First-principles data

monoclinic Na2PbHgF8 [No. 10] by HSE06 → theoretical E_gap 4.04 eV
cubic Ba4CeV3O12 [No. 229] by HSE06 → theoretical E_gap 2.35 eV
orthorhombic Cs2LiInBi2 [No. 72] by HSE06 → theoretical E_gap 0.79 eV
rhombohedral MnAl2Sb2(PO4)6 [No. 148] by HSE06 → theoretical E_gap 5.30 eV
triclinic Si2C3H6Cl4 [No. 2] by HSE06 → theoretical E_gap 6.58 eV
monoclinic Hf2S3 [No. 12] by r2SCAN → theoretical E_gap 0.00 eV
ReOBr4 [I4/m] by r2SCAN+rVV10 → theoretical E_gap 0.00 eV
triclinic C20H26CoF8N4O10 [No. 2] by HSE06 → theoretical E_gap 4.79 eV
monoclinic Hf3CS3 [No. 11] by HSE06 → theoretical E_gap 0.00 eV
orthorhombic MnSn2SbTe5 [No. 36] by HSE06 → theoretical E_gap 0.12 eV
monoclinic KPbCoBr5 [No. 15] by HSE06 → theoretical E_gap 3.43 eV
monoclinic Tl3LaSm2Te6 [No. 12] by HSE06 (remark: 4f levels left out) → theoretical E_gap 1.06 eV
cubic In4GeS4 [No. 205] by HSE06 → theoretical E_gap 2.02 eV
orthorhombic Sc3Hf2Al3 [No. 71] by r2SCAN → theoretical E_gap 0.00 eV
monoclinic C6H4Cl8N2P4 [No. 14] by HSE06 → theoretical E_gap 4.27 eV
monoclinic Sr2PaScSb4 [No. 10] by HSE06 → theoretical E_gap 0.45 eV